Co3NiSi8 [Pmmm] by DFT (PBE) → density of electronic states g(E) within roughly 0.4 eV on either side of the Fermi level 0.253 states/eV per atom
NiCo2S4 (nickel cobalt sulfide) [I41/amd], Cr replacing Ni, sublattice concentration 1/4 by DFT (PBEsol) → density of electronic states g(E) within roughly 0.4 eV on either side of the Fermi level 0.525 states/eV per atom, spin polarization near the Fermi level 9.87 %, total magnetic moment per cell 2.195 Bohr magnetons, max. atomic spin moment ms 2.018 Bohr magnetons
ordered InTe0.5Se0.5 [R3m], sheet, 3-layer stack by PBE+D3(BJ) (remark: doubtful) → conduction band minimum below the vacuum level 4.33 eV
tetragonal zircon bismuth vanadate(1 1 0) slab, 10.5 Å thin film by DFT (PBEsol) → conduction band minimum below the vacuum level 5.21 eV
SnS (tin monosulfide) [Pnma], (0 1 0) facet, 4.0 Å thin film by DFT-LDA (remark: doubtful: it includes the strain energy of another functional's geometry) → surface energy γ 0.42 J/m^2
Al8C4S3O [R3m] by MACE-MPA-0 (machine-learned potential) → average volume per atom 15.1 Å³ per atom
ordered CdTe0.5Se0.5 [Cm] by PBE+D3(BJ) (remark: doubtful: it includes the strain energy of another functional's geometry) → heat of formation -0.44 eV/atom
HfZrTiN3 [P3m1], vanadium replacing Hf, sublattice concentration 1/4 by DFT-LDA → density of electronic states g(E) within roughly 0.4 eV on either side of the Fermi level 0.381 states/eV per atom